| compound | space group | theory | static ε$_{r}$ | measured |
|---|---|---|---|---|
| BeTe | F-43m | r2SCAN+rVV10 | 8.1 | - |
| Pb3O4 | P42/mbc | r2SCANh | 14.9 | static permittivity = 17.8 |
| MgCuAgSiS$_{4}$ | Pc | r²SCAN | 7.8 | - |
| ilmenite-type calcium tin oxide | - | r2SCANh | 9.8 | CaSnO3 (Pnma): static permittivity = 14 (ceramic) |